GGA-PBEsol run on a single Ir adatom at a B step (with a triangular microfacet), with Sb in every second site of its edge, of Ir(111) (remark: the same calculation in r2SCAN+rVV10 missed its lab check on barriers; the adatom is metastable, as it's lower once it enters or rearranges the surface; the added element's arrangement is assumed) finished: upper-terrace surface diffusion activation energy, hop mechanism = 0.332 eV, Ed for hopping along the lower side of the step edge = 0.862 eV, step-edge crossing barrier for a downward hop, referenced to the adatom at the upper edge = 1.121 eV, Ehrlich–Schwoebel barrier for hopping (step-descent saddle energy minus terrace saddle energy) = 0.739 eV, activation energy for step descent via the exchange mechanism, starting at the upper edge = 0.517 eV, ESB for descent by exchange (descent transition state relative to terrace transition state) = 0.136 eV
r2SCAN+rVV10 run on single Ca atom on freestanding pristine monolayer PtSe₂ in the 1T phase (remark: this method missed its lab check; may not be converged) finished: transition-state energy relative to the isolated atom, for passage through the sheet = -0.41 eV, saddle-point energy for Ca permeation through the sheet, relative to bulk Ca = 1.82 eV
RPBE//rev-vdW-DF2 run on dissociation of adsorbed WOBr₂ into adsorbed WBr₂ and O on W(110) finished: transition-state energy relative to the adsorbed reactant = 0.17 eV
r2SCAN+rVV10 run on Mo(CO)₆(ads) on a-HfO₂, OH site density 6.7 /nm², coverage 0.84 per nm², intact (remark: one small patch, and a learned potential made the glass) finished: substrate deformation energy E_def,sub = 0.02 eV, deformation energy of the adsorbate = 0.02 eV, interaction energy of adsorbate and substrate frozen in their adsorbed geometries = -0.78 eV, nonlocal dispersion contribution to the adsorption energy = -0.52 eV
harmonic transition-state theory on optB88-vdW//rev-vdW-DF2 run on surface reaction hfac(ads) + CH₃CH₂OH(ads) → Hhfac(ads) + CH₃CH₂O(ads) on Ru(0001), Hhfac: hexafluoroacetylacetone (enol), hfac: hexafluoroacetylacetonate (remark: the same calculation in rev-vdW-DF2 missed its lab check on barriers; no saddle was found on the path) finished: log10(k_rev/s⁻¹) at 300 °C, per site at unit coverages = 10.3
HSE06+D3(BJ) run on interstitial H near the interface of amorphous HfO2 on monolayer MoS2, 4.3 Å into the amorphous HfO2 from interface 1, bonded to 1 Hf + 1 O at charge +1, bonded to 2 Hf at charge -1 (remark: one site in one model; one charge is only metastable; its depth differs with its charge; this method missed its lab check; includes rebonding) finished: mass-weighted structural difference between the equilibrium geometries in charge states +1 and -1 = 10.8 amu^½ Å
harmonic transition-state theory on r2SCAN+rVV10//rev-vdW-DF2 run on *CHNH₂ → *CNH₂ + *H on the Ni/Si-terminated NiSi(111) facet (remark: the same calculation in rev-vdW-DF2 missed its lab check on barriers) finished: 200 °C forward rate constant, log10(k/s⁻¹) = 0.0, 300 °C forward rate constant, log10(k/s⁻¹) = 2.5, 400 °C forward rate constant, log10(k/s⁻¹) = 4.3, log10(k_rev/s⁻¹) at 300 °C, per site at unit coverages = 3.7
transition-state theory on ωB97M(2)//PBE0-D3(BJ) run on gas-phase reaction Ni(dmamp)2 + NH3 → Ni(NH2)(dmamp) + Hdmamp, dmamp: 1-dimethylamino-2-methyl-2-propoxo (remark: not checked against measurements; the saddle lies below the separated products; far from the other functionals; a ground state's spin is unsure; the products need a change of spin; the barrier from the reactants' complex may be much higher) finished: common logarithm of the pseudo-unimolecular rate constant in s⁻¹ at 200 °C with the co-reactant at 100 Pa = -10.9, common logarithm of the pseudo-unimolecular rate constant in s⁻¹ at 300 °C with the co-reactant at 100 Pa = -8.6, common logarithm of the pseudo-unimolecular rate constant in s⁻¹ at 400 °C with the co-reactant at 100 Pa = -6.9
HSE run on interstitial hydrogen in low-density amorphous InGaZnO₄ (4.75 g/cm³) (remark: a learned potential made the glass; not checked against measurements; the RPA puts such levels lower in energy) finished: standard deviation among samples of the +1/-1 charge-state transition level, taking the energetically most favourable site for each charge and only hydridic H at charge -1 = 0.13 eV, inter-sample standard deviation of the +1/-1 thermodynamic charge transition level, between the lowest-energy sites of each charge state = 0.13 eV
PBE0-D3(BJ)//ωB97X-D3(BJ) run on the reactant complex of the gas-phase ligand exchange NbCl5 + Al(C2H5)3 → Nb(C2H5)Cl4 + Al(C2H5)2Cl, singlet (remark: not checked against measurements) finished: enthalpy at 298 K with respect to the infinitely separated reactants = -41.1 kJ/mol
r2SCAN+rVV10 run on Dy-substituted wurtzite GaN (25% cation-site substitution), stress-free, one quasi-random Ga36Dy12N48 cell finished: mass density ρ = 6.966 g/cc, effective polar phonon frequency for E ⊥ c = 500 cm-1, effective polar phonon frequency (∥ c) = 436 cm-1
r2SCAN+rVV10 run on TiCp(NMe2)3 adsorbed on bare Cu(111), coverage 0.67 per nm², intact finished: shortest interfacial H-Cu bond, adsorbate H to substrate Cu = 2.18 Å, largest change in Ti-C bond length on adsorption = -0.052 Å, largest change in Ti-N bond length on adsorption = 0.041 Å, largest change in C-H bond length on adsorption = 0.015 Å
HSE06 ΔSCF on r2SCAN geometries run on amorphous phase of In-Ga-Zn-O with 4:2:3 cation stoichiometry, In atom (with a share of the trapped electrons; neighbours O at 2.09, 2.21, 2.23, 2.35 and 2.44 Å; nearest metal In at 2.84 Å; 2.16 Å from the defect) at an O vacancy (charge 0; the missing O was bonded to 2 In and 2 Zn; nearest metals In at 1.7 Å, In at 2.2 Å, Zn at 2.2 Å, Zn at 2.6 Å and In at 3.4 Å) (remark: not checked against measurements; a learned potential made the glass) finished: EB(In 3d) − ⟨EB(In 3d, defect-free film)⟩ = -0.22 eV
r²SCAN run on amorphous phase of In-Ga-Zn-O with 2:1:2 cation stoichiometry, Zn atom (neighbours O at 1.93, 1.95 and 1.97 Å; H at 1.71 Å; nearest metal Zn at 2.77 Å; 1.71 Å from the defect) at interstitial H (charge -1; as H on metal; nearest metals Zn at 1.7 Å, Zn at 1.7 Å, In at 2.7 Å, In at 3.2 Å and Zn at 3.4 Å) (remark: such values missed their lab check; a learned potential made the glass; usually not the lowest form at this charge) finished: ⁶⁷Zn quadrupolar coupling constant C_Q = 9.9 MHz, quadrupole asymmetry parameter η = 0.27
rev-vdW-DF2 run on reaction Mo((CH3)3CN)2(N(CH3)2)2* → Mo((CH3)3CN)2(N(CH3)2)* + N(CH3)2* on Si-terminated tetragonal MoSi2(112) (remark: this method puts whole depositions too far uphill) finished: reaction energy with each species adsorbed separately = -1.50 eV
harmonic transition-state theory on RPBE//rev-vdW-DF2 run on the reaction SiBr3I* → SiBr3* + I* on Si-terminated TiSi(210) (axes b < c < a) (remark: it probably has a faster way to split; DFT didn't follow the whole path) finished: 200 °C forward rate constant, log10(k/s⁻¹) = 8.8, 300 °C forward rate constant, log10(k/s⁻¹) = 9.5, 400 °C forward rate constant, log10(k/s⁻¹) = 10.0, log10(k_rev/s⁻¹) at 300 °C, per site at unit coverages = -2.7, log10 of the reactive uptake coefficient per gas-surface collision at T = 300 °C = -8.4